Calculated properties

monoclinic HfO2 [P21/c], Ca on Hf's site next to Ta on Hf's site, in its lowest form at each charge / DD-r2SCAN (remark: the pair may not be bound; the supercell may bias an open shell's anisotropy; not checked against measurements) / minimum eigenvalue of the elastic dipole tensor P(q = -3), electron chemical potential at the VBM (positive for a defect that expands the host): 9.8 eV / intermediate principal double-force moment of the defect (elastic dipole, positive = expansive), charge -3, Fermi level at the top of the valence band: 12.2 eV / P_max(q = -3, E_F = E_VBM), largest eigenvalue of the elastic dipole tensor (positive = expansion): 25.0 eV
sinoite (Si2N2O), complex of a boron substitutional on silicon and a nitrogen vacancy, in its lowest form at each charge / HSE (remark: the pair may not be bound; not checked against measurements) / minimum eigenvalue of the elastic dipole tensor P(q = -2), electron chemical potential at the VBM (positive for a defect that expands the host): -5.4 eV / intermediate principal double-force moment of the defect (elastic dipole, positive = expansive), charge -2, Fermi level at the top of the valence band: 6.2 eV / P_max(q = -2, E_F = E_VBM), largest eigenvalue of the elastic dipole tensor (positive = expansion): 10.9 eV